{"compound": "amorphous InGaZnO4", "system": "O atom (bonded to 1 In, 2 Ga and 1 Zn; 2.59 Å from the defect) at interstitial H (charge -1; as a hydroxyl; nearest metals Ga at 2.4 Å, Ga at 2.5 Å, Ga at 2.7 Å, In at 2.8 Å and Ga at 2.9 Å)", "method": "HSE06 on r2SCAN geometries", "remark": "such values missed their lab check; a learned potential made the glass; it may ionize in a larger cell; metals trap two of the electrons, and in HSE06 such forms are almost never as stable as charge +1", "oxygen-17 quadrupolar coupling C_Q [MHz]": 2.41}